[r2SCAN meta-GGA] (0001) Hf2Mn3Ir surface (R-3m): surface energy = 2.33 J/m2
[r2SCAN meta-GGA] (130) HfIrCu surface (Cmcm): surface energy = 1.82 J/m2
[DFT (PBEsol)] (210) Zr4TiSiSb2 surface (I4/mcm): surface energy = 1.79 J/m2
[r2SCAN+rVV10] (110) MgHgSn2P4 surface (I-4): surface energy = 0.82 J/m2